Computed values

crystal, space group, system, theory, remark, "local magnetic moment on the Cu atom in charge state 0, within its PAW sphere [Bohr magnetons]"
Al₈SbAs₇, No. 216, "Cu_Al, ordered alloy, 16e Wyckoff site, mixed As3Sb1 coordination shell, average bond length 2.49 Å", DFT-r2SCAN, the spin is unsure; this charge state isn't settled, 0.30